{"formula": "Ta2W", "sg": "Fd-3m", "xc": "PBE", "net spin moment [μ_B/atom]": 0.00}